We ran r²SCAN+SOC + Boltzmann transport with a constant mean free path on In3Te4 (R-3m, no. 166) (r²SCAN geometry) (remark: the same calculation in r2SCAN missed its lab check; without dispersion, so weakly bound layers or chains may lie too far apart; so anisotropic that a polycrystal's value can lie far from the mean) and found that its single-band carrier concentration at 295 K from the absolute value of the mean RH is 0.246 ×10²² cm⁻³ and its μH/λ at 295 K (mean free path λ in nm) is 5.95 cm2/V·s. When the first-order saddle point along the gas-phase silylation pathway from NbI5 + SiH4 to Nb(SiH3)I4 + HI (singlet pathway) is calculated with ωB97X-D3(BJ), the r_Nb–I (breaking bond) is 3.55 Å, the Mayer bond order of the breaking Nb–I bond is 0.29, the r_H–Si (breaking bond) is 2.07 Å, the Mayer bond order of the breaking H–Si bond is 0.07, the d(Nb–Si) of the forming bond is 2.64 Å and the Mayer's bond order for the nascent niobium-silicon bond is 0.89. When MoCl5 adsorbed on bare WC(0001), ending in W (0.88 nm² surface unit cell) is calculated with r²SCAN+rVV10 (remark: a lower, reacted state exists; the adsorbed molecule has a nearly broken bond), the difference in cell dipole moment, after minus before adsorption (positive if its positive end points outward) is -0.18 e Å, the adsorption-induced work function change is 0.35 eV, the zero-point energy (ZPE) contribution to the adsorption energy is 0.03 eV and the harmonic ΔS of adsorption at 250 °C and 1 bar is -208 J/(mol K). When wurtzite GaN with Ca on 16.7% of the cation sites and Hf on 16.7% of the cation sites ((0001) film at -2% biaxial strain, one quasi-random Ga32Ca8Hf8N48 cell, single domain) is calculated with DFT-r2SCAN (remark: not checked against measurements), the elastic stiffness coefficient c11 (Voigt notation) is 258 GPa, the elastic stiffness coefficient c12 (Voigt notation) is 132 GPa, the elastic stiffness coefficient c13 (Voigt notation) is 115 GPa, the elastic stiffness coefficient c33 (Voigt notation) is 260 GPa and the elastic stiffness coefficient c44 (Voigt notation) is 57 GPa. We ran PBE0-D3(BJ)//ωB97X-D3(BJ) on the gas-phase dissociative electron attachment e⁻ + Ta(OEt)5 → Ta(OEt)4 + OEt⁻ (remark: not checked against measurements) and found that its minimum energy thermochemically required for the reaction at 0 K is 2.81 eV. We ran HSE06 on r²SCAN geometries on an O atom (bonded to 1 In, 1 Ga and 1 Zn; 3.40 Å from the defect) at an O vacancy holding one H (charge +1; as H on metal; the missing O was bonded to 1 Ga and 2 Zn; nearest metals Ga at 1.5 Å, Zn at 2.0 Å, Zn at 2.6 Å, Ga at 2.9 Å and Ga at 2.9 Å) in a-InGaZnO4 (cooling rate 3 K/ps) (remark: such values missed their lab check; a learned potential made the glass; includes a lasting rearrangement of the glass) and found that its NQCC C_Q for ¹⁷O is -4.98 MHz. When a H_i-P_Si pair in beta-silicon nitride (charge -2, atom: N with 1 H at 1.02 Å and 2 Si at 1.69 Å, 1.0 Å from the defect) is calculated with HSE06 ΔSCF on r²SCAN geometries (remark: such values missed their lab check), the N 1s core-level shift relative to the same site in the perfect crystal is -1.18 eV and the N 1s core-level shift with respect to the site-averaged pristine bulk value is -1.48 eV. When 1L-Ga2Se3 (α-In2Se3 type) (subjected to -1% biaxial strain, after structural optimization of a polar input geometry, tetracoordinate metal beneath hexacoordinate metal) is calculated with DFT-PBEsol (remark: not checked against measurements), the lattice parameter a is 3.733 Å, the vertical distance between the topmost and bottommost atoms is 6.34 Å, the height of the middle anion above the metals' mean is 0.373 Å, the out-of-plane polarization P_2D (positive upward) is -10.62 pC/m, the electrostatic potential offset of the upper vacuum from the lower vacuum is -1.199 V and the mean in-plane 2D stress (positive if tensile) is -1.32 N/m.